Calculated properties

According to RPBE, the Ag3Cu/Pt/Au(111) heterostructure subjected to −0.2% strain at T = 190 °C has a d-band centre of -3.70 eV, a lowest exchange energy with the second layer of 0.05 eV and a CO adsorption energy of -0.630 eV.